DFT results

Task: estimate the CCSD(T)//ωB97X-D3(BJ) result for gaseous SnMe(NH2)3 (name: triamido(methyl)tin) (remark: not checked against measurements).
Answer: vertical ionization potential 8.96 eV and adiabatic ionisation potential (AIP) 8.33 eV

Task: estimate the RPBE//rev-vdW-DF2 result for AlHF on Al-terminated Al<sub>3</sub>Ti(110) (remark: the same calculation in rev-vdW-DF2 missed its lab check).
Answer: formation energy relative to Al(s) and HF(g) -1.71 eV

Q: What does ωB97M(2) with measured sublimation enthalpies give for the reaction MoOCl4(g) + 2 CH3OH(g) → Mo(s) + 2 HCHO(g) + 1/2 O2(g) + 4 HCl(g) (remark: the same calculation in ωB97M-V missed its lab check)?
A: The ΔH_298K for the reaction is 4.02 eV.

Q: What does HISS give for H at an interstitial site in hafnon (HfO<sub>4</sub>Si) (spin state with total moment 1 μB for defect charge 0 and 0 μB for defect charge -1) (remark: one charge is never the lowest (negative U); one vibration describes it poorly; such values missed their lab check)?
A: The Huang–Rhys factor for lattice relaxation after the charge-state change -1 → 0, evaluated in charge state 0 is 53, the effective mode energy in charge state 0, one-dimensional 0/-1 configuration coordinate is 39 meV, the Huang–Rhys factor for lattice relaxation after the charge-state change 0 → -1, evaluated in charge state -1 is 55, the effective mode energy in charge state -1, one-dimensional 0/-1 configuration coordinate is 50 meV, the full width at half maximum of the emission band at 0 K for electron capture at charge 0 is 0.86 eV and the PL FWHM (0 K, hole capture, initial charge -1) is 0.69 eV.